Simulation summary

RPBE//rev-vdW-DF2 predicts that the surface reaction AlClF_ads → AlCl_ads + F_ads on NiAl(110), Al/Ni termination (remark: this method puts whole depositions too far uphill) has a reaction energy (each species adsorbed separately) of 0.68 eV.
r2SCAN+rVV10//rev-vdW-DF2 predicts that the reaction CH3CH2OH* → CH3CH2O* + H* on Mo(110) precovered with 5.3 Br per nm² (1.12 nm² cell) (remark: not checked against measurements; the layer rearranges into a higher form than its reference, and a lower one may exist) has a reaction energy (each species adsorbed separately) of -1.39 eV.
r2SCAN+rVV10//rev-vdW-DF2 gives the surface reaction CH2NH2* → CH2* + NH2* on the N termination of ε-phase TaN(10-11) (remark: not checked against measurements) a reaction energy (each species adsorbed separately) of -1.44 eV.
r2SCAN+rVV10 gives the reaction MoCl5 → MoCl4* + Cl* (with one of the surface's O pulled off it and onto the Mo) on amorphous TiO2 with 4.1 OH per nm² (1.46 nm² cell) (remark: not checked against measurements; one patch of a glass that a learned potential made; other bonds change too) a reaction energy (from the separated reactants to the adsorbed products) of -2.03 eV.
RPBE//rev-vdW-DF2 predicts that the reaction Ta(CH3)Cl* → TaCl* + CH3* on Al-terminated Al3Ta(110) (remark: this method puts whole depositions too far uphill) has a reaction energy (each species adsorbed separately) of 0.17 eV.
optB88-vdW//r2SCAN+rVV10 predicts that the reaction [C6H4N3]* + Ru(tmm)(CO)3 → [C6H4N3]Ru(tmm)(CO)2* + CO (Ru(tmm)(CO)3 = tricarbonyl(trimethylenemethane)ruthenium) at a full inhibitor layer of benzotriazole (bound by benzotriazole + OH* → C6H4N3* + H2O; 2.1 per nm²), less one molecule per cell, on a-SiO2 with a surface OH coverage of 4.1 per nm² (1.45 nm² supercell) (remark: not checked against measurements; one patch of a glass that a learned potential made; the reference layer relaxed to a lower form; the slab has a lower form) has a reaction energy (from the separated reactants to the adsorbed products) of 0.41 eV and a reaction energy (from the separated reactants to the separated products) of 0.65 eV.
r2SCAN on r2SCAN+rVV10 geometries gives the reaction Si-O + H2O → Si-OH + H-O of one molecule with one Si-O bond in amorphous Zn2SiO4 (at one 1.66 Å bond picked as typical, with the attacked Si bonded to 4 O, and the leaving O to 2 Si and 1 Zn at angles of 120° and 121° to the bond) (remark: the same calculation in r2SCAN+rVV10 missed its lab check on reaction energies; a learned potential made the glass; other bonds change too; the search is unsure in glasses with a metal; includes a lasting rearrangement of the glass) a reaction energy (from the free gas and the empty glass, negative if favourable) of 0.82 eV.
rev-vdW-DF2 predicts that the reaction Ru(CH2CHCH2)2(cod)* + O* → Ru(cyclo[CCH2CH2CHCHCH2CH2CH])(CH2CHCH2)2* + OH* on Ru(0001) (cod: 1,5-cyclooctadiene) (remark: this method puts whole depositions too far uphill) has a reaction energy (each species adsorbed separately) of -1.67 eV.
r2SCAN+rVV10//rev-vdW-DF2 gives the surface reaction SiF2N(CH3)2_ads → SiFN(CH3)2_ads + F_ads on NiSi(111), Ni/Si termination (remark: not checked against measurements; the surface itself rearranges) a reaction energy (each species adsorbed separately) of -0.35 eV.
RPBE//rev-vdW-DF2 predicts that the surface reaction PF2_ads → PF_ads + F_ads on IrAl(110), Al/Ir termination (remark: not checked against measurements; an adsorbate has partly split) has a reaction energy (each species adsorbed separately) of 0.28 eV.
rev-vdW-DF2 predicts that the reaction Ir(chd)* + O* → Ir(cyclo[CH2CHCHCHCHCH])* + OH* on Ir(211) (chd: 1,3-cyclohexadiene) (remark: this method puts whole depositions too far uphill) has a reaction energy (each species adsorbed separately) of -0.29 eV.
r2SCAN+rVV10 predicts that the reaction MoO2Cl2 → MoO2Cl* + Cl* at a full inhibitor layer of (dimethylamino)trimethylsilane (bound by SiMe3(NMe2) + H* → SiC3H9* + C2H7N; 2.5 per nm²), less one molecule per cell, on a-HfO2 with a surface OH coverage of 6.7 per nm² (1.19 nm² supercell) (remark: not checked against measurements; one patch of a glass that a learned potential made) has a reaction energy (from the separated reactants to the adsorbed products) of -1.80 eV.